Simulation summary

| formula | space group | functional | 633 nm k value of the film | n (film, λ = 633 nm) |
|---|---|---|---|---|
| LiGaWMo2O8 | Cm | r2SCAN with the gap of HSE06, with independent particles | 0.00 | 2.72 |
| rhombohedral CaAuTiNbO6 | R3, no. 146 | r2SCAN with the gap of HSE06, with independent particles | 0.00 | 2.49 |
| tetragonal Pb2TiSnO6 | P4mm, no. 99 | r2SCAN with the gap of HSE06, with independent particles | 0.00 | 2.42 |
| rhombohedral Sr4Ti3Nb2O15 | R-3m, no. 166 | r2SCAN with the gap of HSE06, with independent particles | 0.00 | 2.31 |
| cubic PbHg3Ti4O12 | Im-3, no. 204 | r2SCAN+rVV10 with the gap of HSE06, with independent particles | 0.00 | 2.77 |